Simulation summary

| Crystal | Space group | Case | Theory | Result |
|---|---|---|---|---|
| Zr5TiPd10 | I4mm | - | PET-OMat-S (machine-learned potential) | mean atomic volume 17.5 Å^3/atom |
| Cs2InBr5 | P4/mmm | - | PBEsol+D3 | formation enthalpy -1.83 eV per atom |
| LaOH | F-43m | (110) surface, 9.9 Å film | DFT-r2SCAN | surface energy 0.82 J m-2 |
| La2Fe2CSi2 | C2/m | - | HISS | average DOS within approximately ±0.4 eV of the Fermi level 0.284 states/eV per atom |
| monoclinic Zn2Si3O8 | C2/m | - | HISS | computed largest Eg near the Fermi energy 6.042 eV; computed energy separation between the highest filled and lowest empty states 6.042 eV |
| (11-20) hexagonal PtCoFe surface | P-6m2 | 6.1 Å thick film | AM05 | average DOS within approximately ±0.2 eV of the Fermi level 0.870 states/eV per atom; spin polarization near the Fermi level -64.71 %; maximum spin magnetic moment on a single atom 3.015 μ_B |
| Ba3AlO5 | I4/mcm | Cd substituting for Al, 1 in 8 | vdW-DF2 | ΔE_sub 8.16 eV |
| (010) orthorhombic SnSeTe surface | Pnma | 4.0 Å thick film | DFT-HSE06 | computed electronic band gap 0.00 eV |